DFT results

MgAuGa [P$\bar{6}$2m] / r²SCAN / interband ε$_2$ at 0.5 eV: 103 / interband ε$_2$ at 0.75 eV: 77 / interband ε$_2$ at 1 eV: 46 / interband ε$_2$ at 1.25 eV: 38 / interband ε$_2$ at 1.5 eV: 25 / interband ε$_2$ at 2 eV: 18
La2Ag3Al [Fmmm] / r²SCAN / interband ε$_2$ at 0.5 eV: 81 / interband ε$_2$ at 0.75 eV: 44 / interband ε$_2$ at 1 eV: 35 / interband ε$_2$ at 1.25 eV: 25 / interband ε$_2$ at 1.5 eV: 22 / interband ε$_2$ at 2 eV: 12
HfNi4P2 [P42/mnm] / r²SCAN / interband ε$_2$ at 0.5 eV: 80 / interband ε$_2$ at 0.75 eV: 55 / interband ε$_2$ at 1 eV: 38 / interband ε$_2$ at 1.25 eV: 23 / interband ε$_2$ at 1.5 eV: 20 / interband ε$_2$ at 2 eV: 11
In$_3$SnTe$_4$ [I4/mmm] / r2SCAN+rVV10 / interband ε$_2$ at 0.5 eV: 62 / interband ε$_2$ at 0.75 eV: 32 / interband ε$_2$ at 1 eV: 15 / interband ε$_2$ at 1.25 eV: 7.0 / interband ε$_2$ at 1.5 eV: 7.7 / interband ε$_2$ at 2 eV: 18
YZn$_2$Si$_2$ [I4/mmm] / r²SCAN / interband ε$_2$ at 0.5 eV: 26 / interband ε$_2$ at 0.75 eV: 30 / interband ε$_2$ at 1 eV: 30 / interband ε$_2$ at 1.25 eV: 28 / interband ε$_2$ at 1.5 eV: 28 / interband ε$_2$ at 2 eV: 22
Li$_8$AuCd$_3$ [Cm] / r²SCAN / interband ε$_2$ at 3 eV: 6.2 / interband ε$_2$ at 5 eV: 2.5
Heusler LuAu$_2$In / r²SCAN / interband ε$_2$ at 3 eV: 5.1 / interband ε$_2$ at 5 eV: 7.0
Ti$_4$AlC$_2$P [P$\bar{6}$m2] / r²SCAN / interband ε$_2$ at 3 eV: 16 / interband ε$_2$ at 5 eV: 13
Mg$_3$Rh$_4$Sn$_4$ [Immm] / r²SCAN / interband ε$_2$ at 3 eV: 12 / interband ε$_2$ at 5 eV: 9.3
Ba$_2$LaTe$_3$ [P$\bar{3}$m1] / r2SCAN+rVV10 / interband ε$_2$ at 0.5 eV: 17 / interband ε$_2$ at 0.75 eV: 7.6 / interband ε$_2$ at 1 eV: 2.0 / interband ε$_2$ at 1.25 eV: 2.1 / interband ε$_2$ at 1.5 eV: 3.1 / interband ε$_2$ at 2 eV: 0.28
PtAuAl$_2$ [P4mm] / r²SCAN / interband ε$_2$ at 3 eV: 22 / interband ε$_2$ at 5 eV: 8.6
Y$_2$Pd$_3$Cu$_2$ [C2/m] / r²SCAN / interband ε$_2$ at 3 eV: 12 / interband ε$_2$ at 5 eV: 6.3
Nb$_4$GaC$_2$ [Cmcm] / r²SCAN / interband ε$_2$ at 0.5 eV: 62 / interband ε$_2$ at 0.75 eV: 40 / interband ε$_2$ at 1 eV: 38 / interband ε$_2$ at 1.25 eV: 27 / interband ε$_2$ at 1.5 eV: 28 / interband ε$_2$ at 2 eV: 21
ZrRu$_6$Al$_5$ [Immm] / r²SCAN / interband ε$_2$ at 0.5 eV: 90 / interband ε$_2$ at 0.75 eV: 47 / interband ε$_2$ at 1 eV: 29 / interband ε$_2$ at 1.25 eV: 16 / interband ε$_2$ at 1.5 eV: 11 / interband ε$_2$ at 2 eV: 8.3
PtCu$_5$Al$_6$ [Immm] / r²SCAN / interband ε$_2$ at 0.5 eV: 73 / interband ε$_2$ at 0.75 eV: 47 / interband ε$_2$ at 1 eV: 37 / interband ε$_2$ at 1.25 eV: 44 / interband ε$_2$ at 1.5 eV: 42 / interband ε$_2$ at 2 eV: 29
MgB [R-3m] / r²SCAN / interband ε$_2$ at 3 eV: 19 / interband ε$_2$ at 5 eV: 1.8
PtIrTe$_4$ [P2/m] / r2SCAN+rVV10 / interband ε$_2$ at 3 eV: 13 / interband ε$_2$ at 5 eV: 7.8
Ca$_3$ZnIn$_3$Ge$_2$ [P$\bar{6}$2m] / r²SCAN / interband ε$_2$ at 3 eV: 15 / interband ε$_2$ at 5 eV: 4.6
ZrW6Mo5 [Immm] / r²SCAN / interband ε$_2$ at 0.5 eV: 87 / interband ε$_2$ at 0.75 eV: 38 / interband ε$_2$ at 1 eV: 34 / interband ε$_2$ at 1.25 eV: 33 / interband ε$_2$ at 1.5 eV: 31 / interband ε$_2$ at 2 eV: 25
BaAg$_2$Zn [R3m] / r²SCAN / interband ε$_2$ at 3 eV: 4.3 / interband ε$_2$ at 5 eV: 4.2
Pd3PtIn4 [R-3m] / r²SCAN / interband ε$_2$ at 3 eV: 9.4 / interband ε$_2$ at 5 eV: 6.9
LaPtSn$_3$ [P2$_1$/m] / r²SCAN / interband ε$_2$ at 3 eV: 17 / interband ε$_2$ at 5 eV: 8.6
Ba$_5$P$_9$ [Fdd2] / r2SCAN+rVV10 / interband ε$_2$ at 0.5 eV: 7.5 / interband ε$_2$ at 0.75 eV: 2.2 / interband ε$_2$ at 1 eV: 0.97 / interband ε$_2$ at 1.25 eV: 3.1 / interband ε$_2$ at 1.5 eV: 5.0 / interband ε$_2$ at 2 eV: 3.2
Sc2MgNbC [P4/mmm] / r²SCAN / interband ε$_2$ at 0.5 eV: 23 / interband ε$_2$ at 0.75 eV: 28 / interband ε$_2$ at 1 eV: 27 / interband ε$_2$ at 1.25 eV: 23 / interband ε$_2$ at 1.5 eV: 17 / interband ε$_2$ at 2 eV: 15